Task: estimate the r2SCAN meta-GGA result for cubic Mn<sub>23</sub>Si<sub>6</sub> [No. 225].
Answer: theoretical density 6.15 g/cm³, decomposition energy (negative if stable) 208 meV per atom, atomization energy per atom 3.55 eV per atom and DOS at the Fermi level 0.46 per eV per atom

Task: estimate the r2SCAN meta-GGA result for trigonal Mg<sub>3</sub>NiAlMo<sub>6</sub>N<sub>12</sub> [No. 149].
Answer: theoretical density 6.68 g/cm³, decomposition energy (negative if stable) 31 meV per atom, atomization energy per atom 5.39 eV per atom and DOS at the Fermi level 0.11 per eV per atom

Task: estimate the r2SCAN meta-GGA result for B1 niobium carbide.
Answer: theoretical density 7.74 g/cm³, atomization energy per atom 7.66 eV per atom and DOS at the Fermi level 0.35 per eV per atom
Measurements on it find a density of 7.8 g/cm³ (face-centred cubic) and a cohesive energy of 8.31 eV per atom (NaCl type).

Task: estimate the r2SCAN meta-GGA result for tetragonal Ag<sub>2</sub>Cu<sub>2</sub>FeGa<sub>3</sub>Se<sub>8</sub> [No. 115].
Answer: theoretical density 5.57 g/cm³, decomposition energy (negative if stable) 30 meV per atom and atomization energy per atom 3.42 eV per atom

Task: estimate the r2SCAN+rVV10 result for monoclinic CuAl<sub>2</sub>SbO<sub>6</sub> [No. 12].
Answer: theoretical density 4.41 g/cm³, decomposition energy (negative if stable) 205 meV per atom and atomization energy per atom 5.31 eV per atom

Q: What does r2SCAN meta-GGA give for monoclinic Sr<sub>3</sub>GdAl<sub>8</sub>O<sub>16</sub> [No. 4]?
A: The theoretical density is 3.84 g/cm³, the decomposition energy (negative if stable) is 73 meV per atom and the atomization energy per atom is 6.25 eV per atom.

Q: What does r2SCAN+rVV10 give for IrP2O5 [C2]?
A: The theoretical density is 5.72 g/cm³, the decomposition energy (negative if stable) is 99 meV per atom, the atomization energy per atom is 5.41 eV per atom and the DOS at the Fermi level is 0.14 per eV per atom.

Task: estimate the r2SCAN meta-GGA result for hexagonal Ti<sub>3</sub>NbGe<sub>2</sub> [No. 189].
Answer: theoretical density 6.36 g/cm³, decomposition energy (negative if stable) 74 meV per atom, atomization energy per atom 5.29 eV per atom and DOS at the Fermi level 0.40 per eV per atom